Simulation summary

RPBE//r2SCAN+rVV10 run on hydroxylated wurtzite ZnO(0001) (5.6 bridging OH nm⁻²), reaction O-H* + InCp → O-In* + CpH (first ligand exchange), surface cell area 1.08 nm² (remark: not checked against measurements; a bond of the adsorbed molecule has already changed; the polar slab has an unscreened field) finished: adsorption energy before reaction (negative if bound) = -0.54 eV
HSE06 hybrid DFT run on B1 magnesium oxide, substitutional vanadium impurity at the magnesium site, charge +1, spin 1, about D4h symmetry, nucleus: O with 1 V at 2.08 Å and 5 Mg at 2.11 to 2.14 Å, 2.08 Å from the atom with the most spin, mean of 2 alike finished: isotropic ¹⁷O hyperfine coupling a = 0.92 MHz, axial ¹⁷O hyperfine coupling b (A∥ = a + 2b) = 1.72 MHz, quadrupole coupling eQVzz/h of ¹⁷O = -1.48 MHz, field-gradient asymmetry η = 0.00, net spin on the atom (in its Voronoi cell) = 0.039 electrons, net p spin on the atom (in its PAW sphere) = 0.015 electrons
RPBE on r2SCAN geometries run on rhenium (Re) (P63/mmc, No. 194), vacancy-assisted lithium migration, substituting for Re, as a complex with a vacant Re site (remark: the same calculation in r2SCAN missed its lab check on differences between solutes) finished: activation energy of diffusion with equilibrium vacancies = 4.59 eV, activation energy of diffusion at a fixed vacancy concentration = 1.46 eV
rev-vdW-DF2 run on N out-diffusion at Si-terminated NbSi2(10-12), least tightly bound of 5 adsorbed N per cell (4.9 per nm²), returning to its most stable surface site from its most stable site up to 2.15 Å below, with the others kept on the surface (remark: not checked against measurements) finished: overall barrier (without zero-point energy) = 0.59 eV, zero-point correction to the barrier = -0.02 eV, rate prefactor (300 °C) = 9.2e+12 s⁻¹
r2SCAN meta-GGA run on amorphous Ga-Zn-O with Ga:Zn = 5:1, O atom (bonded to 2 Ga and 1 Zn; 3.75 Å from the defect) at an O vacancy holding one H (charge -1; as H on metal; the missing O was bonded to 3 Ga; nearest metals Ga at 1.8 Å, Ga at 1.8 Å, Ga at 2.5 Å, Ga at 3.4 Å and Ga at 3.7 Å) (remark: such values missed their lab check; a learned potential made the glass; metals trap two of the electrons) finished: quadrupole coupling C_Q of ¹⁷O = 4.57 MHz, field-gradient asymmetry η = 0.55
LC-ωPBE-D3(BJ)/SMD//B3LYP-D4 with no outer waters run on aqueous conversion of [Ba(C2H4NO2)(H2O)8]⁺ (capped square antiprismatic, singlet, ligand bound by 1 carboxyl O) to [Ba(C2H4NO2)(H2O)7]⁺ (dodecahedral, singlet, ligand bound by 1 carboxyl O), balanced by liquid water; ligand, in any protonation state: glycinate (remark: not checked against measurements) finished: standard Gibbs energy change at 25 °C = -6.4 kJ/mol
r2SCAN ΔSCF run on zinc-blende gallium phosphide, Li_Ga defect, charge -2, atom: Ga with 4 P at 2.31 to 2.38 Å, 3.8 Å from the defect (remark: such values missed their lab check, which had only other elements; one k-point can split like atoms by about 0.3 eV) finished: core-level Ga 2p binding-energy shift (relative to the perfect crystal) = -0.67 eV, initial-state part of the Ga 2p shift (relative to the perfect crystal) = -0.67 eV, final-state (screening) part of the Ga 2p shift (relative to the perfect crystal) = 0.00 eV
RPBE//rev-vdW-DF2 run on AlH(CH3)2 adsorbed on Al-terminated RuAl(100) precovered with 1.9 tmm per nm², 1.07 nm² cell, tmm: trimethylenemethane (remark: the same calculation in rev-vdW-DF2 missed its lab check on clean surfaces) finished: adsorption energy (negative if bound) = -1.02 eV, change in adsorption energy from the clean surface (positive if weaker) = 0.26 eV
DD-PBE0 on HSE06 geometries run on beta-Ga2O3 (C2/m), Fe on Ga's site next to Mg on Ga's site, charge +1, spin 3/2, on the Ga site with 6 O at a mean 2.00 Å and the Ga site with 6 O at a mean 2.00 Å, about C1 symmetry, nucleus: Mg with 6 O at 1.97 to 2.20 Å, part of the defect, 3.08 Å from the atom with the most spin (remark: the ground state is unsure; the isotropic part lacks core polarization) finished: isotropic ²⁵Mg hyperfine coupling a = -0.65 MHz, axial ²⁵Mg hyperfine coupling b (A∥ = a + 2b) = -0.24 MHz
ωB97M-V/SMD//B3LYP-D4 run on first transition state in the aqueous cleavage of the Si-O bond of Si(OSi(OH)3)F2-OSi(OH)3 (a cluster model of SiO2) by HF2⁻, 3 further explicit waters, etchant at 1 mol/L, associative path; at this point: Si-F forms finished: Si-O Wiberg bond order (bond to the leaving group) = 0.74, intrinsic atomic orbital charge on the central Si = 2.04 e, intrinsic atomic orbital charge on the leaving O = -1.02 e, Si-F Wiberg bond order (forming bond) = 0.19
r2SCAN meta-GGA run on Pt3Ge2 (Cmcm, No. 63) (remark: the lattice has imaginary phonons at 295 K in one or more functionals) finished: lattice constant a = 3.4877 Å, lattice constant b = 12.2239 Å, lattice constant c = 7.5959 Å
HSE06-D3(BJ)//r2SCAN+rVV10 run on BaF2(111) slab, reaction Ba* + 2 F* + 2 pyridine(g) → Ba vacancy + BaF2(py)2(g) (py = pyridine) at a top Ba atom (originally bonded to 7 F), surface unit cell of 1.48 nm² (remark: not checked against measurements) finished: overall reaction energy per atom removed = 4.48 eV